crystal & space group & case & method & remark & average surface stress (f_xx + f_yy)/2 (positive in tension) [N/m] \\
\hline
CaCu5-type Ni₅Y(101̄1) & - & outermost layer a half-occupied layer of Ni, subsurface Ni and YNi₂ & DFT-r2SCAN & - & 1.1 \\
AlGd₂Ge₂(100) & #15 & outermost layer Gd, subsurface Ge & DFT-r2SCAN & - & 2.0 \\
Ta2Mo2C3 & C2/m & (31-1) surface, ending in Mo over Ta2C3 & DFT-r2SCAN & - & 4.2 \\
Au₂PdNiBa₈(001) & #10 & outermost layer a half-occupied layer of Au, subsurface 2 Ba & DFT-r2SCAN & - & 0.0 \\
Cu2Ti3O8 & C2/m & (111) surface, ending in O over CuTiO2 & DFT-r2SCAN & - & -0.8 \\
Ga₆AgSr(001) & #123 & outermost layer a half-occupied layer of Sr, subsurface Ga & DFT-r2SCAN & - & 1.8 \\
NbCsB₂O₆(010) & #31 & outermost layer O, subsurface Cs and Nb & DFT-r2SCAN & - & 0.6 \\
In₆Y₁₁Ge₄(101) & #139 & outermost layer 2 In, subsurface Y & DFT-r2SCAN & - & 1.2 \\
Tb₂BaS₄(100) & #62 & outermost layer Ba, subsurface S & r2SCAN+rVV10 & 4f levels left out & -0.1 \\
cesium-I(100) & - & outermost layer a half-occupied layer of Cs, subsurface Cs & DFT-r2SCAN & - & 0.1 \\
SmMnSi & P4/nmm & (001) surface, ending in Sm over Si & DFT-r2SCAN & - & 1.4 \\
Fe₂Er₂Si₂C(001) & #12 & outermost layer Si, subsurface Fe & DFT-r2SCAN & - & 0.4 \\
Ba₅Sb₄(100) & #64 & outermost layer Sb, subsurface 2 Ba & r2SCAN+rVV10 & - & 0.2 \\
Sn₂ZnO₅(100) & #63 & outermost layer Sn2ZnO5, subsurface Sn2ZnO5 & DFT-r2SCAN & - & 1.7 \\
alpha-Zr2O(PO4)2 & C2/m & (001) surface, ending in ZrO3 over OP & DFT-r2SCAN & - & 0.8 \\
Bi₃Zn₂Ca₂(101̄) & #12 & outermost layer Zn, subsurface CaBi₂ & r2SCAN+rVV10 & - & 0.5 \\